Within DFT (r2SCAN), Te2SeSO8 in Cm (under biaxial strain of +2% in the (010) plane) is found to have a calculated band gap E_g of 3.4 eV.
Y2SiC2N6 in C2/m was studied in DFT (r2SCAN), where its calculated band gap E_g equals 2.8 eV.